Calculated properties

- BaGa2O4 (Ama2): r2SCAN+U magnetic moment 0.00 μB/atom
- Li2BaPbF6 (R3): PBEsol magnetic moment 0.00 μB/atom
- CuFeF5 (C2): r2SCAN+U (remark: the magnetic order is undecided) magnetic moment 0.57 μB/atom
- Ac2Cu2O5 (Pmmm): r²SCAN magnetic moment 0.00 μB/atom
- Hf5Rh3 (P6_3/mcm): r²SCAN magnetic moment 0.00 μB/atom
- Sr4PtBi2 (I-42d): PBE magnetic moment 0.00 μB/atom
- SrPbLu2O6 (R3): r²SCAN magnetic moment 0.00 μB/atom
- Sr6N3H2Br (P-3m1): r2SCANh magnetic moment 0.00 μB/atom
- Ru2Si (I4/mmm): r²SCAN magnetic moment 0.00 μB/atom
- K2Ti3F11 (Pmm2): r2SCAN+U magnetic moment 0.00 μB/atom
- GdV3Te6 (P-1): r2SCAN+rVV10 magnetic moment 1.31 μB/atom
- NiCr2O4 (Imma): r2SCAN+U (remark: the magnetic order is undecided) magnetic moment 0.14 μB/atom; vs experiment: NiCr2O4 (spinel): saturation moment per atom 0.0471 μB (4.2 K, at 10 kOe)
- UTiTe3 (Cmcm): PBE magnetic moment 0.75 μB/atom
- (S4N4)(SF2)4 (I-4): PBE+D3 magnetic moment 0.00 μB/atom
- KSrNiSb (Pnma): r²SCAN magnetic moment 0.00 μB/atom
- ScMnB4 (Cmmm): r²SCAN magnetic moment 0.00 μB/atom